Q: What does r2SCAN meta-GGA give for an additional Cl atom in a-Ti42Si8N50 (mean across supercells, equilibrium occupancy θ = 0.5 at the most stable site, ideal Cl2 gas) (remark: not checked against measurements; a most stable site has a host atom moved to another place, and a lower one may have been missed; the glass itself settled at a site, which makes this unsure; a site's energy may be too low, if the glass itself settled; a learned potential made the glass)?
A: The lg(p_gas/bar) at 25 °C is -49.9, the lg(p_gas/bar) at 100 °C is -38.0 and the lg(p_gas/bar) at 400 °C is -17.1.

Task: estimate the r2SCAN meta-GGA result for an additional Cl atom in a-Ti37Al27C36 (mean across supercells, equilibrium occupancy θ = 0.5 at the most stable site, ideal Cl2 gas) (remark: not checked against measurements; a site's energy may be too low, if the glass itself settled; a most stable site has a host atom moved to another place, and a lower one may have been missed; a learned potential made the glass).
Answer: lg(p_gas/bar) at 25 °C -13.7, lg(p_gas/bar) at 100 °C -9.2 and lg(p_gas/bar) at 400 °C -1.2

Q: What does RPBE on rescaled r2SCAN geometries give for an additional O atom in a-Ta75Si25 (mean over cells, most stable site half filled in equilibrium with ideal triplet O2 gas) (remark: not checked against measurements; the glass itself settled at a site, which makes this unsure; a learned potential made the glass)?
A: The lg(p_gas/bar) at 25 °C is -101.9, the lg(p_gas/bar) at 100 °C is -79.4 and the lg(p_gas/bar) at 400 °C is -39.8.

Q: What does PBEsol on rescaled r2SCAN geometries give for an additional H atom in a-Ti35Si22N43 (mean across supercells, equilibrium occupancy θ = 0.5 at the most stable site, ideal H2 gas) (remark: not checked against measurements; a learned potential made the glass)?
A: The lg(p_gas/bar) at 25 °C is -7.3, the lg(p_gas/bar) at 100 °C is -4.5 and the lg(p_gas/bar) at 400 °C is 0.6.

Task: estimate the r2SCAN meta-GGA result for an extra H atom in amorphous MoN (mean over cells, most stable site half filled in equilibrium with ideal H2 gas) (remark: not checked against measurements; a learned potential made the glass).
Answer: lg(p_gas/bar) at 25 °C -1.6, lg(p_gas/bar) at 100 °C 0.1 and lg(p_gas/bar) at 400 °C 3.1

Task: estimate the PBEsol on rescaled r2SCAN geometries result for an additional H atom in a-Pd80Si20 (mean across supercells, equilibrium occupancy θ = 0.5 at the most stable site, ideal H2 gas) (remark: the same calculation in r2SCAN missed its lab check on diffusion barriers; a learned potential made the glass).
Answer: lg(p_gas/bar) at 25 °C -6.6, lg(p_gas/bar) at 100 °C -4.1 and lg(p_gas/bar) at 400 °C 0.5

Task: estimate the r2SCAN meta-GGA result for an extra O atom in amorphous Ti37Al27C36 (mean over cells, most stable site half filled in equilibrium with ideal triplet O2 gas) (remark: not checked against measurements; the glass itself settled at a site, which makes this unsure; a site's energy may be too low, if the glass itself settled; a most stable site has a host atom moved to another place, and a lower one may have been missed; a learned potential made the glass).
Answer: lg(p_gas/bar) at 25 °C -152.6, lg(p_gas/bar) at 100 °C -120.0 and lg(p_gas/bar) at 400 °C -62.4

Task: estimate the RPBE on rescaled r2SCAN geometries result for an additional H atom in a-Ta50N32O18 (mean across supercells, equilibrium occupancy θ = 0.5 at the most stable site, ideal H2 gas) (remark: not checked against measurements; a learned potential made the glass).
Answer: lg(p_gas/bar) at 25 °C -4.0, lg(p_gas/bar) at 100 °C -1.8 and lg(p_gas/bar) at 400 °C 2.2

Q: What does PBEsol on rescaled r2SCAN geometries give for an additional O atom in a-Ta50Si20N30 (mean over cells, most stable site half filled in equilibrium with ideal triplet O2 gas) (remark: not checked against measurements; the glass itself settled at a site, which makes this unsure; a learned potential made the glass)?
A: The lg(p_gas/bar) at 25 °C is -102.2, the lg(p_gas/bar) at 100 °C is -79.8 and the lg(p_gas/bar) at 400 °C is -40.1.

Task: estimate the r2SCAN meta-GGA result for an additional F atom in a-Mo2C (mean across supercells, equilibrium occupancy θ = 0.5 at the most stable site, ideal F2 gas) (remark: not checked against measurements; a most stable site has a host atom moved to another place, and a lower one may have been missed; a site's energy may be too low, if the glass itself settled; a learned potential made the glass).
Answer: lg(p_gas/bar) at 25 °C -57.3, lg(p_gas/bar) at 100 °C -44.1 and lg(p_gas/bar) at 400 °C -20.7